Relaxed structures from a DFT study of the reaction SiH3N(CH3)2* → SiH2N(CH3)2* + H* on Si-terminated MnP-type RhSi(011) (axes b < a < c) precovered with 3.8 PF3 per nm²

They can include metastable forms and reference structures, such as a clean host or a free molecule. Learned potentials proposed many of the starting structures, and made any amorphous part.

A slab (F18P6Rh48Si48), relaxed in rev-vdW-DF2 with the first 48 atoms held:
120
Lattice="13.2151 0 0 -5.5688 11.9845 0 0 0 25" pbc="T T F"
Si 12.645 1.027 6
Si 5.431 1.414 6
Si 7.949 4.023 6
Si 0.735 4.41 6
Si 3.253 7.019 6
Si 9.255 7.406 6
Si -1.443 10.016 6
Si 4.559 10.403 6
Rh 10.353 0.718 6.726
Rh 1.421 2.201 6.726
Rh 5.657 3.714 6.726
Rh 9.94 5.197 6.726
Rh 0.961 6.71 6.726
Rh 5.244 8.194 6.726
Rh -3.735 9.707 6.726
Rh 0.548 11.19 6.726
Rh 3.475 0.243 6.992
Rh 7.711 1.756 6.992
Rh -1.221 3.239 6.992
Rh 3.015 4.752 6.992
Rh 7.298 6.235 6.992
Rh -1.681 7.748 6.992
Rh 2.602 9.231 6.992
Rh 6.838 10.744 6.992
Si 3.701 2.543 7.718
Si 9.702 2.93 7.718
Si -0.995 5.539 7.718
Si 5.006 5.926 7.718
Si 7.524 8.535 7.718
Si 0.31 8.922 7.718
Si 2.828 11.531 7.718
Si -4.386 11.918 7.718
Si 0.161 2.173 8.795
Si 6.162 2.559 8.795
Si 8.68 5.169 8.795
Si 1.466 5.556 8.795
Si 3.984 8.165 8.795
Si -3.23 8.552 8.795
Si -0.712 11.161 8.795
Si 5.289 11.548 8.795
Rh 6.848 0.35 9.521
Rh 11.084 1.863 9.521
Rh 2.152 3.346 9.521
Rh 6.388 4.859 9.521
Rh -2.544 6.343 9.521
Rh 1.692 7.856 9.521
Rh 5.975 9.339 9.521
Rh -3.004 10.852 9.521
Rh 4.219 1.403 9.747
Rh 8.447 2.922 9.728
Rh -0.49 4.396 9.725
Rh 3.756 5.91 9.723
Rh 3.341 10.393 9.729
Rh 7.578 11.907 9.725
Rh 8.054 7.406 9.754
Rh -0.969 8.853 9.761
Si 8.28 9.708 10.435
Si 9.131 0.71 10.454
Si 1.909 1.092 10.54
Si 4.465 3.685 10.521
Si 10.414 4.089 10.53
Si 5.759 7.068 10.484
Si -0.247 6.658 10.578
Si 0.98 10.088 10.557
Si 11.773 0.788 11.61
Si 0.909 3.503 11.607
Si 9.454 6.412 11.611
Si 2.315 6.802 11.612
Si 4.762 9.437 11.628
Si -2.227 9.853 11.621
Si 5.621 0.487 11.666
Si 7.037 3.81 11.66
Rh 7.743 1.614 12.249
Rh -1.349 3.177 12.226
Rh 3.022 4.598 12.224
Rh 2.447 9.192 12.214
Rh 6.882 10.555 12.209
Rh 3.333 0.213 12.301
Rh 7.164 6.162 12.297
Rh 4.538 7.168 12.498
Rh 8.863 8.603 12.501
Rh 4.196 11.62 12.463
Rh -1.749 7.647 12.57
Rh 0.684 1.174 12.841
Rh 5.032 2.637 12.816
Rh 9.253 4.163 12.853
Rh 0.372 5.688 12.865
Si 9.989 1.914 12.987
Si 2.692 2.389 12.996
Si 5.239 4.995 13.012
Si -1.917 5.289 13.035
Rh -0.111 10.248 12.996
Si -4.112 10.927 12.963
Si 1.942 11.367 12.992
Si 0.627 8.017 13.061
Si 6.548 8.347 13.053
P -2.814 8.075 14.54
P -0.091 1.171 14.934
P 5.153 2.308 15.015
P 1.082 5.246 14.952
P 8.925 4.117 15.073
F 9.165 7.276 15.14
F -3.102 9.487 15.223
P 0.04 10.272 15.271
F 11.995 0.153 15.376
F 1.682 3.858 15.453
F 2.245 6.168 15.495
F -0.734 2.46 15.595
F 4.259 1.22 15.739
F -1.807 7.61 15.69
F 6.503 2.002 15.768
F 9.053 2.737 15.845
F 7.64 4.672 15.809
F 1.149 11.273 15.824
F 4.706 3.544 15.9
F 10.018 4.873 15.937
F 0.676 8.958 15.912
F 0.948 0.851 16.081
F 0.076 5.453 16.149
F -1.023 10.545 16.402
